Formula & Symmetry & System & Theory & Remark & top zone-centre optical mode [cm-1] \\
\hline
TlGaSeTe & R3m & - & r²SCAN+D3(BJ) & without LO-TO splitting & 241 \\
CrCo$_2$Ge & P4/mmm & - & GGA-PBEsol & without LO-TO splitting & 300 \\
C$_3$H$_6$NSb & C2/c & at 1 GPa & r²SCAN+D3(BJ) & without LO-TO splitting & 3190 \\
HgAt$_2$ & I-42d & - & GGA-PBEsol & without LO-TO splitting & 105 \\
Mo$_{12}$IrPt$_3$ & Fm-3 & - & SevenNet-0 (machine-learned potential) & without LO-TO splitting & 224 \\
KVSe2 & P63/mmc & - & LDA & without LO-TO splitting & 363 \\
Ru$_7$Ir & I4/mmm & - & SevenNet-0 (machine-learned potential) & without LO-TO splitting & 185 \\
SnC$_2$N$_4$ & Pn-3m & - & BLYP & without LO-TO splitting & 2351 \\
ordered TiGa$_{0.5}$Al$_{1.5}$ & R-3m & - & HSE03 & without LO-TO splitting & 546 \\
CsZnAlP$_2$ & C2/m & - & GGA-PBEsol & without LO-TO splitting & 421 \\
TaV$_2$C$_2$ & Cmc2$_1$ & - & SevenNet-l3i5 (machine-learned potential) & without LO-TO splitting & 656 \\
C$_6$H$_{10}$O$_3$ & P3$_2$ & - & PET-OMat-S+D3(BJ) (machine-learned potential) & without LO-TO splitting & 3274 \\